First-principles data

compound, symmetry, case, method, remark, result
surface reaction Al(C2H5)2* + CuI* → Al(C2H5)2I* + Cu* on an Al/Cu-terminated θ-CuAl2(101) slab, -, -, rev-vdW-DF2, this method missed its lab check, activation barrier with respect to the separately adsorbed reactants 0.09 eV
m-ZrO2, -, "nickel dopant on a zirconium site (NiZr), total spin moment of 2 μB in the -2 charge state and 1 μB in the -3 charge state", DD-r2SCAN, one vibration describes it poorly; such values missed their lab check, "Huang-Rhys parameter for charge state -2, from the relaxed geometry of charge state -3 55; ħΩ (charge -2, -2/-3 configuration coordinate) 25 meV; ħΩ (charge -3, -2/-3 configuration coordinate) 18 meV"
[Hf(OH)2(H2O)6]²⁺ + C2H4O3 = [Hf(C2H2O3)(H2O)6]²⁺ + 2 H2O (aqueous), -, "ligand, in any protonation state: glycolate", ωB97M-V/SMD//B3LYP-D4 with no outer waters, "not checked against measurements, and ωB97M-V/SMD's mean absolute error on binding constants is 9.3 log units", log10(K_eq) at T = 25 °C 6.3; standard reaction free energy ΔG° at 25 °C -35.9 kJ mol⁻¹
"lanthanum-doped HfO2 in the polar Pca2_1 phase, La on 6.25% of cation sites with compensating V_O on 1.56% of O sites", -, "(001) thin film, +2% epitaxial strain, one Hf30La2O63 SQS supercell, lowest unconstrained path found for ferroelectric switching of 32 f.u.", DFT-PBEsol, not checked against measurements, activation barrier for ferroelectric switching 33.1 meV per formula unit
CH3* on Al/Sc-terminated Al3Sc(111) with 8.6 CH3/nm² preadsorbed, -, 1.16 nm² of surface per periodic cell, optB88-vdW//rev-vdW-DF2, the same calculation in rev-vdW-DF2 missed its lab check on clean surfaces, chemisorption or physisorption energy (negative if bound) -1.42 eV; weakening of adsorption relative to the clean surface (positive if weaker) 0.72 eV
monoclinic HfO2, P21/c, "F on O's site next to Sr on Hf's site, charge -1, on the O site with 3 Hf at 2.04 to 2.14 Å, atom: F with 2 Hf at 2.07 to 2.20 Å, 1 Sr at 2.30 Å and 3 O at 2.43 to 2.67 Å, part of the defect", PBEsol ΔSCF on r2SCAN geometries, "such values missed their lab check, which had only other elements", F 1s core-level binding energy shift relative to substitutional F on the O site in charge state +1 -0.69 eV
single Mg atom adsorbed at the B step edge (triangular microfacet) of Rh(111), -, -, r2SCAN+rVV10, the slab's magnetism may be an artefact, energy at the lower step edge relative to the terrace -0.633 eV
diamond cubic Si, Fd-3m, "S on Si's site next to S on Si's site, charge +1, spin 1/2, about D3d symmetry, nucleus: Si with 4 Si at 2.35 to 2.36 Å, 4.47 Å from the atom with the most spin, mean of 6 alike", DFT-HSE06, "probably depends on the cell's size; sensitive to the k-mesh; rough, as it's sensitive to the k-mesh; the isotropic part lacks core polarization", smallest-magnitude principal value of the ²⁹Si hyperfine tensor -9.10 MHz; ²⁹Si principal hyperfine coupling constant (intermediate in magnitude) -9.23 MHz; silicon-29 hyperfine interaction along the principal axis of strongest coupling -9.27 MHz
the third transition state in the aqueous cleavage of the Si-Ge bond of Si(OH)3-GeH3 (a cluster model of SiGe) by HF2⁻ with NH4⁺, -, "3 further explicit waters, etchant at 1 mol/L, its parts already together, associative path; at this point: 2 H transfers", ωB97M-V/SMD//B3LYP-D4, -, IAO charge on the central Si atom 1.96 e; q_IAO(leaving Ge) -0.12 e
the reaction SiH3CH3* → CH3* + SiH3* on Si-terminated TaSi2(10-12) precovered with 7.9 CH3 per nm², -, 1.53 nm² cell, optB88-vdW//rev-vdW-DF2, "the same calculation in rev-vdW-DF2 missed its lab check on clean surfaces' barriers; the layer has a lower arrangement that the search missed; the barrier may be too high, as the path starts above the reactants' lowest state; the surface itself rearranges; counts from the reactant's rearranged layer; the top may be too high, as its layer is in a higher form than the reactant's; further bonds break past the saddle", E_TS − E(gas-phase reactant) 2.04 eV
GaAl3P4, P-43m, "W on Al's site, an ordered alloy", DD-RSH-CAM, -, zero-phonon line for hole capture in charge state 0 1.56 eV; reorganisation energy λ for hole capture by a centre of charge 0 0.11 eV; vertical emission energy for radiative hole capture by the 0 state 1.44 eV; emission FWHM at 300 K for hole capture in charge state 0 0.18 eV
aqueous-phase oxidation of Si(GeH3)(OH)2-GeH3 (a model cluster for SiGe) with H2O2 at the Si-Ge bond, -, "no supplementary explicit waters, 1 mol·L⁻¹ etchant, one-step oxidation pathway", r2SCAN-D4/SMD//B3LYP-D4, this method missed its lab check; ωB97M-V's barriers for Ge and SiGe are far above those from measured etch rates, "Gibbs free energy barrier at 25 °C (largest rise from the reactants or any preceding minimum) 69.2 kJ mol⁻¹; log10 k (Eyring, per bond, k in s⁻¹, 25 °C, 1 M etchant) 0.7"
gaseous Ir(chd), -, "name: (1,3-cyclohexadiene)iridium", G0W0@ωB97X-D3(BJ)//ωB97X-D3(BJ), not checked against measurements, "binding energy of occupied level 13 counted down from the HOMO, degenerate levels counted once 12.9 eV; binding energy of occupied level 14 counted down from the HOMO, degenerate levels counted once 14.1 eV; binding energy of occupied level 15 counted down from the HOMO, degenerate levels counted once 14.8 eV; binding energy of occupied level 16 counted down from the HOMO, degenerate levels counted once 15.7 eV; binding energy of occupied level 17 counted down from the HOMO, degenerate levels counted once 16.8 eV; binding energy of occupied level 18 counted down from the HOMO, degenerate levels counted once 17.4 eV"
amorphous Ga-Zn oxide (Ga:Zn = 1:2), -, "Zn atom (bonded to 4 O at 1.91 to 2.37 Å), defect-free, quenched sample 3", r2SCAN with semicore states, such values missed their lab check; a learned potential made the glass, ⁶⁷Zn quadrupole coupling constant (C_Q) 41.4 MHz
diamond-cubic Ge, -, "nitrogen-antimony pair (NGe–SbGe), experimental lattice constants, q = 0", DFT-r2SCAN, -, average Bader charge of 3 Ge atoms 2.5 Å from the defect center 0.50 e; average Bader charge of 3 Ge atoms 3.6 Å from the defect center -0.03 e; average Bader charge of 6 Ge atoms 3.9 Å from the defect center -0.01 e; average Bader charge of 3 Ge atoms 4.6 Å from the defect center -0.01 e
the aqueous cleavage of the W-O bond of WO2(OH)-OWO2OH (a cluster model of WO3) by acid hydrolysis with H3O⁺, -, "1 further explicit water, etchant at 1 mol/L, hydrolysis", LC-ωPBE-D3(BJ)/SMD//B3LYP-D4, "this method missed its lab check; in ωB97M-V/SMD it lies below a neighboring minimum, so is no barrier from that side; includes the metal's uptake of water; the metal may hold too few waters; with so few waters the separated reactants lie too high, so the etchant seems too reactive; forms with a further bridge, which can be much lower, were left out", Gibbs free energy of activation for W–O bond cleavage at 25 °C relative to the separated reactants 46.5 kJ mol⁻¹